Formula & Case & Method & Remark & Result \\
\hline
a-Al$_{2}$O$_{3}$ (7.2 OH/nm²) & O atom (in a molecule with no bond to the surface; bonded to H and O; accepting an H bond from O, donating an H bond to O; one of 2 alike) of intact adsorbed H2O2, surface concentration Γ = 0.90 nm⁻² & r2SCAN+rVV10 & one small patch, and a learned potential made the glass; the surface is metastable, as it has a lower form & r(O-H) 1.00 Å; r(O-O) 1.46 Å; H···acceptor distance of the hydrogen bond accepted from O 2.17 Å; length of the hydrogen bond donated to oxygen, measured between H and the acceptor 1.63 Å; perpendicular height above the outermost heavy atom of the adsorbate-free substrate -1.0 Å \\
hydroxyl-covered monoclinic HfO$_{2}$(-111) with OH densities of 2.3 nm⁻² (terminal) and 2.3 nm⁻² (bridging) & surface O atom (bonded to 2 H and Hf; donating an H bond to Cl; 0.2 Å above the adsorbate-free surface's top heavy atom) beside intact adsorbed BCl3, surface concentration Γ = 0.76 nm⁻² & r2SCAN+rVV10 & a bond of the surface opens & r(O-H) 0.97 Å; r(O-Hf) 2.27 Å; length of the hydrogen bond donated to chlorine, measured between H and the acceptor 2.59 Å \\
α-cristobalite SiO2(101) with 2.4 OSiMe3 and 2.4 OH per nm² & O atom (in OH; bonded to H, and to C of the surface; accepting an H bond from O, donating an H bond to O) of reacted H2O2 (split into CH4O (with CH3 from the slab, with no bond to the surface) and OH (on Si)), coverage 0.61 per nm² & r2SCAN+rVV10 & one of several forms of this termination; other products may be lower & r(O-H) 0.97 Å; oxygen–carbon bond distance to the surface 1.43 Å; length of the hydrogen bond donated to oxygen, measured between H and the acceptor 1.98 Å; H···acceptor distance of the hydrogen bond accepted from O 1.75 Å; perpendicular height above the outermost heavy atom of the adsorbate-free substrate -1.0 Å \\